Computed values

- a-Ta2O5 slab with 4.7 surface OH per nm², tricarbonyl(2,3-dimethylbutadiene)ruthenium adsorbed, 1.27 nm² cell: r2SCAN+rVV10 (remark: one patch of a glass that a learned potential made; the slab has a lower form) change in the cell's dipole moment on adsorption (positive if its positive end points outward) -0.33 e Å, zero-point correction to the adsorption energy 0.03 eV, harmonic entropy of adsorption (250 °C, 1 bar) -198 J/(mol K)
- dried non-crystalline SiO2 featuring exposed, strained Si sites and free OH groups at an areal density of 1.4 nm⁻², tricarbonyl(trimethylenemethane)ruthenium adsorbed, 1.45 nm² cell: r2SCAN+rVV10 (remark: one patch of a glass that a learned potential made; the slab has a lower form) change in the cell's dipole moment on adsorption (positive if its positive end points outward) 0.13 e Å, zero-point correction to the adsorption energy 0.03 eV, harmonic entropy of adsorption (250 °C, 1 bar) -185 J/(mol K)
- 0.25 ML O(hcp)/Ru(0001) in the (2×2) phase, MoF6 adsorbed, 1.01 nm² cell: r2SCAN+rVV10 change in the cell's dipole moment on adsorption (positive if its positive end points outward) -0.68 e Å, change in work function on adsorption 1.19 eV, zero-point correction to the adsorption energy 0.00 eV, harmonic entropy of adsorption (250 °C, 1 bar) -167 J/(mol K)
- H/Si(100)-(2×1) at one H per dimer atom, bis(ethylbenzene)molybdenum adsorbed, 1.18 nm² cell: r2SCAN+rVV10 (remark: an electron probably moves on adsorption; crowded by its periodic images) change in the cell's dipole moment on adsorption (positive if its positive end points outward) 0.33 e Å, zero-point correction to the adsorption energy 0.01 eV, harmonic entropy of adsorption (250 °C, 1 bar) -188 J/(mol K)
- NH2/NH-terminated amorphous Si3N4 (4.3 NH2/nm², 4.3 NH/nm²), diethyl sulfide adsorbed, 1.16 nm² cell: r2SCAN+rVV10 (remark: one patch of a glass that a learned potential made; the slab has a lower form) change in the cell's dipole moment on adsorption (positive if its positive end points outward) 0.09 e Å, zero-point correction to the adsorption energy 0.02 eV, harmonic entropy of adsorption (250 °C, 1 bar) -155 J/(mol K)
- bare TiN(100), thiophene adsorbed, 1.16 nm² cell: r2SCAN+rVV10 change in the cell's dipole moment on adsorption (positive if its positive end points outward) -0.33 e Å, change in work function on adsorption 0.49 eV, zero-point correction to the adsorption energy -0.02 eV, harmonic entropy of adsorption (250 °C, 1 bar) -191 J/(mol K)
- aminated monoclinic HfO2(001) surface with 3.8 NH2 and 3.8 OH groups per nm² (all in bridging sites), butanethiol adsorbed, 1.06 nm² cell: r2SCAN+rVV10 (remark: the slab has a lower form) change in the cell's dipole moment on adsorption (positive if its positive end points outward) 0.32 e Å, zero-point correction to the adsorption energy 0.05 eV, harmonic entropy of adsorption (250 °C, 1 bar) -183 J/(mol K)
- O-precovered W(110) (θ = 0.5 ML, threefold hollows, 2×1 structure), tetrakis(ethylmethylamido)hafnium adsorbed, 1.13 nm² cell: r2SCAN+rVV10 (remark: crowded by its periodic images) change in the cell's dipole moment on adsorption (positive if its positive end points outward) 1.01 e Å, change in work function on adsorption -1.64 eV, zero-point correction to the adsorption energy 0.16 eV, harmonic entropy of adsorption (250 °C, 1 bar) -311 J/(mol K)
- clean Mo(110), methoxytrimethylsilane adsorbed, 1.12 nm² cell: r2SCAN+rVV10 change in the cell's dipole moment on adsorption (positive if its positive end points outward) 0.79 e Å, change in work function on adsorption -1.30 eV, zero-point correction to the adsorption energy -0.02 eV, harmonic entropy of adsorption (250 °C, 1 bar) -189 J/(mol K)
- a-Al2O3 slab with 7.2 surface OH per nm², MoO2Br2 adsorbed, 1.11 nm² cell: r2SCAN+rVV10 (remark: includes a surface proton's move; one patch of a glass that a learned potential made; the slab has a lower form) change in the cell's dipole moment on adsorption (positive if its positive end points outward) -0.26 e Å, zero-point correction to the adsorption energy 0.07 eV, harmonic entropy of adsorption (250 °C, 1 bar) -200 J/(mol K)
- OH-terminated wz-CoO(0001), 5.7 bridge-bonded OH per nm², a model for cobalt's native oxide, H2O adsorbed on a full inhibitor layer of aniline (bound by aniline + OH* → C6H6N* + H2O; 3.6 per nm²), 1.40 nm² cell: r2SCAN+rVV10 (remark: includes a rearrangement of the surface) change in the cell's dipole moment on adsorption (positive if its positive end points outward) -0.08 e Å, zero-point correction to the adsorption energy 0.11 eV, harmonic entropy of adsorption (250 °C, 1 bar) -164 J/(mol K)
- hydroxylated monoclinic ZrO2(-111) with 4.5 bridging OH nm⁻², methoxo(methyl)bis(methylcyclopentadienyl)hafnium adsorbed, 1.33 nm² cell: r2SCAN+rVV10 (remark: includes a rearrangement of the surface) change in the cell's dipole moment on adsorption (positive if its positive end points outward) 0.31 e Å, zero-point correction to the adsorption energy 0.12 eV, harmonic entropy of adsorption (250 °C, 1 bar) -262 J/(mol K)
- bare Ge(100) slab with buckled Ge–Ge dimers in p(2×2) periodicity, GeCl4 adsorbed, 1.28 nm² cell: r2SCAN+rVV10 change in the cell's dipole moment on adsorption (positive if its positive end points outward) 0.14 e Å, zero-point correction to the adsorption energy 0.01 eV, harmonic entropy of adsorption (250 °C, 1 bar) -148 J/(mol K)
- a-TiO2 slab with 4.1 surface OH per nm², trimethoxy(propyl)silane adsorbed, 1.46 nm² cell: r2SCAN+rVV10 (remark: one patch of a glass that a learned potential made) change in the cell's dipole moment on adsorption (positive if its positive end points outward) 0.56 e Å, zero-point correction to the adsorption energy 0.07 eV, harmonic entropy of adsorption (250 °C, 1 bar) -238 J/(mol K)
- model native oxide of Mo: a-MoO3, 4.1 OH nm⁻², tetrakis(dimethylamido)hafnium adsorbed, 1.46 nm² cell: r2SCAN+rVV10 (remark: an electron probably moves on adsorption; one patch of a glass that a learned potential made) change in the cell's dipole moment on adsorption (positive if its positive end points outward) 1.25 e Å, zero-point correction to the adsorption energy 0.07 eV, harmonic entropy of adsorption (250 °C, 1 bar) -240 J/(mol K)
- clean Pt(111), 3-hexyne adsorbed, 1.07 nm² cell: r2SCAN+rVV10 (remark: its electronic state is in doubt) change in the cell's dipole moment on adsorption (positive if its positive end points outward) 0.60 e Å, change in work function on adsorption -1.04 eV, zero-point correction to the adsorption energy 0.02 eV, harmonic entropy of adsorption (250 °C, 1 bar) -205 J/(mol K)